Calculations on the reaction Si-CH3 + H2O → Si-OH + CH4 of one molecule with one Si-CH3 bond in amorphous hydrogenated silicon carbonitride (a-SiCN:H) containing 39 at.% hydrogen (Si36N22C28H54 model) (at one 1.87 Å bond picked for a low transition state, with the attacked Si bonded to 2 N and 2 C, and the leaving C to 3 H and 1 Si at angles of 109°, 110° and 114° to the bond, at the transition state) with r²SCAN+rVV10 (remark: the glass is a bond-switching model) yield an atoms-in-molecules (AIM) charge on the Si undergoing attack of 2.89 e, a Bader charge on the leaving C atom of -0.60 e, a QTAIM charge of the molecule's O atom of -1.36 e and a Bader charge q(H) of the transferred atom of 0.60 e.